## Ti₂PtAu (P4/mmm, No. 123), using the Ti₂PtPd cell parameters
HISS results
magnetization M: 0.54 μB per atom